DFT results

Within DFT-r2SCAN, Hf2MoIn in P4/mmm is found to have a theoretical density of 11.81 g cm⁻³, a decomposition energy (negative if stable) of -63 meV atom⁻¹, a cohesive energy of 5.46 eV per atom and a N(EF) of 0.51 per eV per atom.
Ta4GaC3 in P63/mmc was studied in DFT-r2SCAN, where its theoretical density equals 13.58 g cm⁻³, its decomposition energy (negative if stable) equals -8 meV atom⁻¹, its cohesive energy equals 7.85 eV per atom and its N(EF) equals 0.30 per eV per atom.
Fe2AlB2 MAB phase was studied in DFT-r2SCAN, where its theoretical density equals 5.88 g cm⁻³, its decomposition energy (negative if stable) equals 5 meV atom⁻¹, its cohesive energy equals 5.37 eV per atom and its N(EF) equals 0.13 per eV per atom.
As measured, SiP (Cmc21) has a density of 2.4 g/cm³ (powder). SiP in R3m was studied in DFT-r2SCAN, where its theoretical density equals 2.28 g cm⁻³, its decomposition energy (negative if stable) equals 5 meV atom⁻¹ and its cohesive energy equals 4.20 eV per atom.
Ca3PBr3 in Pm-3m was studied in r2SCAN+rVV10, where its theoretical density equals 3.27 g cm⁻³, its decomposition energy (negative if stable) equals 20 meV atom⁻¹ and its cohesive energy equals 4.12 eV per atom.
Within DFT-r2SCAN, NaYPd6O8 in Pm-3 is found to have a theoretical density of 7.65 g cm⁻³, a decomposition energy (negative if stable) of -33 meV atom⁻¹ and a cohesive energy of 4.54 eV per atom.
Li8PtO6 in R-3 was studied in DFT-r2SCAN, where its theoretical density equals 4.59 g cm⁻³, its decomposition energy (negative if stable) equals -9 meV atom⁻¹ and its cohesive energy equals 4.15 eV per atom.
Experimentally, NaAlSi2O6 (C2/c) has a density of 3.347 g/cm³ (jadeite, X-ray density). Within DFT-r2SCAN, jadeite (NaAlSi2O6) is found to have a theoretical density of 3.34 g cm⁻³, a decomposition energy (negative if stable) of -6 meV atom⁻¹ and a cohesive energy of 6.11 eV per atom.
Within DFT-r2SCAN, MnGaSi in P4/nmm is found to have a theoretical density of 6.02 g cm⁻³, a decomposition energy (negative if stable) of 55 meV atom⁻¹, a cohesive energy of 3.75 eV per atom and a N(EF) of 0.31 per eV per atom.
In experiments on MgTe (phase not stated), the cohesive energy is 132 kcal/mol (four-coordinate structure). In experiments on MgTe (wurtzite, P63mc), the density is 3.85 g/cm³. Within r2SCAN+rVV10, MgTe in F-43m is found to have a theoretical density of 3.78 g cm⁻³, a decomposition energy (negative if stable) of -492 meV atom⁻¹ and a cohesive energy of 3.19 eV per atom.
Within DFT-r2SCAN, SrLaMnSbO6 in P21 is found to have a theoretical density of 6.28 g cm⁻³, a decomposition energy (negative if stable) of 30 meV atom⁻¹ and a cohesive energy of 5.50 eV per atom.
K2LiMnH6 in P-3m1 was studied in DFT-r2SCAN, where its theoretical density equals 1.80 g cm⁻³, its decomposition energy (negative if stable) equals -22 meV atom⁻¹ and its cohesive energy equals 2.34 eV per atom.
Cu3SiO4 in P4/n was studied in r2SCAN+U, where its theoretical density equals 4.90 g cm⁻³ and its decomposition energy (negative if stable) equals 126 meV atom⁻¹.
Within DFT-r2SCAN, BaN2 in C2/c is found to have a theoretical density of 4.93 g cm⁻³, a decomposition energy (negative if stable) of -239 meV atom⁻¹, a cohesive energy of 4.55 eV per atom and a N(EF) of 0.21 per eV per atom.
Within r2SCAN+U+rVV10, SrTe2 in Pa-3 is found to have a theoretical density of 4.70 g cm⁻³ and a decomposition energy (negative if stable) of 121 meV atom⁻¹.
Li4Ni3Ti3Nb2O16 in Cm was studied in r2SCAN+U, where its theoretical density equals 4.49 g cm⁻³ and its decomposition energy (negative if stable) equals 19 meV atom⁻¹.
Within DFT-r2SCAN, Ca2CuNiN2 in Pmmm is found to have a theoretical density of 4.29 g cm⁻³, a decomposition energy (negative if stable) of 2 meV atom⁻¹, a cohesive energy of 4.42 eV per atom and a N(EF) of 0.22 per eV per atom.
Within DFT-PBEsol, HfVGe in I4/mmm is found to have a theoretical density of 10.39 g cm⁻³, a decomposition energy (negative if stable) of 14 meV atom⁻¹ and a N(EF) of 0.49 per eV per atom.
When BeAlSiO4(OH) (P21/c) is measured, the density is 3.05 g/cm³ (euclase, specific gravity). Within DFT-r2SCAN, euclase (BeAlSiO4(OH)) is found to have a theoretical density of 3.09 g cm⁻³, a decomposition energy (negative if stable) of -3 meV atom⁻¹ and a cohesive energy of 5.97 eV per atom.
Within DFT-r2SCAN, LaRuSi3 in I4mm is found to have a theoretical density of 5.94 g cm⁻³, a decomposition energy (negative if stable) of 4 meV atom⁻¹, a cohesive energy of 5.58 eV per atom and a N(EF) of 0.37 per eV per atom.
In experiments on CuAlS2 (I-42d), the density is 3.45 g/cm³. chalcopyrite CuAlS2 was studied in DFT-r2SCAN, where its theoretical density equals 3.50 g cm⁻³, its decomposition energy (negative if stable) equals -62 meV atom⁻¹ and its cohesive energy equals 4.32 eV per atom.
Within DFT-r2SCAN, CaBeAsF in P4/nmm is found to have a theoretical density of 3.83 g cm⁻³, a decomposition energy (negative if stable) of -14 meV atom⁻¹ and a cohesive energy of 4.48 eV per atom.
BaSrMgWO6 in F-43m was studied in DFT-r2SCAN, where its theoretical density equals 6.83 g cm⁻³, its decomposition energy (negative if stable) equals 10 meV atom⁻¹ and its cohesive energy equals 6.05 eV per atom.
Cs2Pt3S4 in Fmmm was studied in DFT-r2SCAN, where its theoretical density equals 6.59 g cm⁻³, its decomposition energy (negative if stable) equals -29 meV atom⁻¹ and its cohesive energy equals 4.25 eV per atom.